First-principles data

formula  symmetry  case  theory  energy of formation [eV/atom]
BaPdSn3  I4mm, tetragonal  -  PBE  -0.64
NaSrSe2  R-3m, rhombohedral  spin polarization neglected  r²SCAN  -1.43